With PBEsol, we obtain for the (11-20) surface of FeCo3 in P-6m2 (3.7 Å film) a surface energy of 2.8 J/m².
Calculations on a (11-20)-oriented trigonal MgZnO₂ surface in P3m1 (4.9 Å film) with PBE+D3 (remark: doubtful: it includes the strain energy of another functional's geometry) yield a surface energy of 1.5 J/m².
Calculations on a (110)-oriented tetragonal Ti₂CoAl₃ surface in P4mm (6.1 Å film) with r2SCAN (remark: doubtful: it includes the strain energy of another functional's geometry) yield a surface energy of 1.8 J/m².
With LDA, we obtain for a (001)-oriented orthorhombic palladium monogermanide surface (9.5 Å film) (remark: doubtful: it includes the strain energy of another functional's geometry) a surface energy of 1.5 J/m².
Experiment gives Zr (α (hcp), P63/mmc) a mean surface energy of 1.9 J/m². With RPBE, we obtain for a (0001)-oriented hexagonal close-packed zirconium surface (12.8 Å film) a surface energy of 1.5 J/m².
Calculations on a (11-20)-oriented anti-CdI2-type silver subfluoride surface (7.4 Å film) with r2SCAN yield a surface energy of 0.8 J/m².
Calculations on a (100)-oriented monoclinic hafnium titanate surface in C2/m (15.0 Å film) with WC (remark: doubtful: it includes the strain energy of another functional's geometry) yield a surface energy of 1.3 J/m².
Measurements on TiO2 (rutile, P42/mnm) find a mean surface energy of 2.2 J/m² (anhydrous surface). Calculations on a (100)-oriented surface of rutile (titanium dioxide) (9.2 Å film) with PW91 (remark: doubtful: it includes the strain energy of another functional's geometry) yield a surface energy of 0.6 J/m².
In the lab, SiO2 (phase not stated) shows a mean surface energy of 0.287 J/m². Calculations on a (100)-oriented surface of stishovite (silica) in P4₂/mnm (6.3 Å film) with non-SCC DFTB (tight binding) yield a surface energy of 0.9 J/m².
Calculations on the (010) surface of GeSiN2O in Cc (5.7 Å film) with PBE+D3(BJ) (remark: doubtful: it includes the strain energy of another functional's geometry) yield a surface energy of 1.9 J/m².
With PET-OMAD-S (machine-learned potential), we obtain for a (100)-oriented orthorhombic WRuO₄ surface in Cmmm (10.1 Å film) a surface energy of 1.6 J/m².
Calculations on a (100)-oriented tetragonal In₂GaP₃ surface in I-4m2 (4.0 Å film) with RPBE (remark: doubtful: it includes the strain energy of another functional's geometry) yield a surface energy of 0.4 J/m².